DFT results

[ωB97M-V/SMD//B3LYP-D4] second transition state in the aqueous oxidation of the Ge-Te bond of GeH2(OH)-TeGeH3 (a cluster model of GeTe) by Br2, 3 further explicit waters, etchant at 1 mol/L, multistep oxidation; at this point: Ge-O forms, Ge-Te breaks and Br-Br breaks (remark: the vibrations don't confirm a saddle): Ge-Te Wiberg bond order (bond to the leaving group) = 0.81, IAO net charge q(Ge) of the central atom = 0.83 e, IAO partial charge of the leaving tellurium atom = 0.49 e
[ωB97M-V/SMD//B3LYP-D4] the intermediate in the aqueous cleavage of the Ge-Te bond of GeH2(OH)-TeGeH3 (a cluster model of GeTe) by HF, 3 further explicit waters, etchant at 1 mol/L, associative path; at this point: adduct: Ge-Te Wiberg bond order (bond to the leaving group) = 0.65, IAO net charge q(Ge) of the central atom = 0.95 e, IAO partial charge of the leaving tellurium atom = -0.47 e, new-bond Ge–F Wiberg index = 0.37